We ran LDA on HgSbP in Cm (+1.6% uniaxial strain along [010]) and found that its computed band-gap energy is 0.00 eV.
We ran GGA-PBEsol on YSc2N3 in #59 and found that its volume is 12.2 A^3/atom.